Calculated properties

## RuO2 in P42/mnm, B migration by the interstitial mechanism, in the fastest direction, along [001]
r2SCAN+rVV10 + harmonic transition-state theory on rescaled r2SCAN geometries and vibrations results
remark: not checked against measurements; run without spin, though r2SCAN would give the crystal moments
log₁₀ D (D in m²/s) at 100 °C: -24.4
log₁₀ D (D in m²/s) at 400 °C: -16.2
log₁₀ D (D in m²/s) at 800 °C: -12.4
diffusion activation energy Q (from the slope of the Arrhenius plot at 400 °C): 1.36 eV
log10 D_0 (D_0 in m²/s, T = 400 °C): -6.0

## amorphous Ga-Zn oxide (Ga:Zn = 5:1), O atom (bonded to 2 Ga and 1 Zn; 2.71 Å from the defect) at an O vacancy holding one H (charge -1; as H on metal; the missing O was bonded to 3 Ga; nearest metals Ga at 1.6 Å, Ga at 2.1 Å, Ga at 2.2 Å, Zn at 3.2 Å and Ga at 3.6 Å)
DFT (r2SCAN) results
remark: not checked against measurements; a learned potential made the glass; metals trap two of the electrons; without the cell's charged background, about 0.2 eV higher per unit of positive charge; with the core hole its sign may differ
ΔE_B(O 1s, initial state) with respect to the pristine-film O average: 0.10 eV
initial-state O 1s core-level binding energy shift relative to the same atom in the defect-free structure: 0.42 eV

## amorphous mixed oxide of indium, gallium and zinc in the atomic proportions 1:3:6, O atom (bonded to 1 Ga and 2 Zn at 1.83 to 1.96 Å), quenched sample no. 6, free of defects
HSE06 on r2SCAN geometries results
remark: such values missed their lab check; a learned potential made the glass
C_Q(¹⁷O): 3.52 MHz

## HfZrO4 in Pc, C on O's site next to Ga on Hf's site, polar orthorhombic phase, Hf and Zr in alternate (001) planes, charge -3, on the O site with 2 Hf at 2.12 to 2.24 Å and 2 Zr at 2.15 to 2.26 Å
DFT (r2SCAN) results
remark: such values missed their lab check
O 1s BE shift vs. defect-free bulk in the initial-state approximation (single atom 3.0 Å from the defect centre, higher-valued of 2 environments at this distance): -0.26 eV
O 1s E_B(defective) − E_B(pristine) in the initial-state picture for an atom 3.3 Å from the defect centre: -0.41 eV
O 1s E_B(defective) − E_B(pristine) in the initial-state picture for an atom 3.5 Å from the defect centre: -0.52 eV
mean initial-state O 1s binding energy shift of 2 atoms at 3.6 Å from the defect centre, relative to the pristine crystal: -0.48 eV

## CoSi2 in Fm-3m, In on Si's site near Si on Co's site
RPBE results
remark: not checked against measurements
formation energy referenced to In substituting for Co: -0.38 eV

## hydroxyl-covered α-Al2O3(0001) with terminal OH at 5.1/nm² and bridge-bonded OH at 5.1/nm², band of the antisymmetric Al-O stretch of OH bonded to three Al (mixed with the bend of OH bonded to Al; motion of the slab's own bonds; 9 modes per cell), computational cell 1.4 nm² in area
rev-vdW-DF2 results
mean length of the bonds involved in the stretch: 1.855 angstrom

## diamond cubic Si in Fd-3m, substitutional Au atom complexed with the O interstitial, total magnetic moment 1 μB for q = 0 and 0 μB for q = -1
DFT (r2SCAN) results
remark: such barriers missed their lab check, and real ones can be far lower
classical e⁻ capture barrier (CCD curve crossing, q_initial = 0): 0.04 eV
nonradiative electron capture barrier in the Marcus approximation, charge state 0 before capture: 0.04 eV
Marcus barrier for hole capture in charge state -1: 0.45 eV

## gaseous Y(MeCp)3, name: tris(methylcyclopentadienyl)yttrium
binary-encounter-Bethe (BEB) theory on G0W0 levels//ωB97X-D3(BJ) results
remark: not checked against measurements
electron-impact total ionization cross section (TICS) at 8 eV: 0.266 Å²
electron-impact total ionization cross section (TICS) at 10 eV: 2.48 Å²
electron-impact total ionization cross section (TICS) at 12 eV: 4.99 Å²
electron-impact total ionization cross section (TICS) at 15 eV: 10.8 Å²
electron-impact total ionization cross section (TICS) at 20 eV: 21.8 Å²
electron-impact total ionization cross section (TICS) at 30 eV: 37.1 Å²

## hexagonal La2O3, N substitutional on O complexed with a Si substitutional on La, charge +3, spin 1/2, on the O site with 4 La at a mean 2.39 Å, about C1 symmetry, nucleus: La with 6 O at 2.30 to 2.71 Å and 1 N at 2.71 Å, 2.71 Å from the atom with the most spin
PBEsol on HSE06 geometries results
integrated spin magnetization in the atom's Voronoi volume: 0.003 electrons

## a-InZnO (In:Zn = 2:1), O atom (bonded to 3 In; 2.56 Å from the defect) at an O vacancy with one H 3.1 Å away (charge -1; as H on metal; the missing O was bonded to 3 In; the metals nearest to the vacant site are In at 1.5 Å, In at 2.1 Å, In at 2.4 Å, Zn at 2.4 Å and In at 3.6 Å)
HSE06 on r2SCAN geometries results
remark: such values missed their lab check; a learned potential made the glass; it may ionize in a larger cell; metals trap two of the electrons, and in HSE06 such forms are almost never as stable as charge +1; includes a lasting rearrangement of the glass
C_Q(¹⁷O): 5.86 MHz

## reactant complex of the gas-phase abstraction Pt(MeCp)(CH3)3 + F → Pt(cyclo[C(CH2)CHCHCHCH])(CH3)3 + HF, multiplicity = 2
ωB97X-D3(BJ) results
relative entropy at 298 K and 1 bar (vs. separated reactants): -112.8 J/(mol K)
platinum–fluorine interatomic distance for the additional bond joining the reactants: 2.04 angstrom
MBO of the extra Pt–F bond between the two reactants: 0.50
Hirshfeld group charge Q of the atoms originating from the first reactant: 0.40 e
sum of atomic spin populations over the first reactant: 0.98

## amorphous mixed oxide of indium, gallium and zinc in the atomic proportions 4:1:1, In atom (bonded to 5 O and 1 H; to 5 O without the defect; 2.02 Å from the defect) at interstitial H (charge -1; as H on metal; nearest metals In at 1.9 Å, In at 2.0 Å, In at 2.7 Å, In at 2.9 Å and In at 3.5 Å)
DFT (r2SCAN) results
remark: such values missed their lab check, which had only other elements; a learned potential made the glass; usually not the lowest form at this charge
C_Q(¹¹⁵In): -139 MHz
asymmetry parameter η of the electric field gradient tensor: 0.27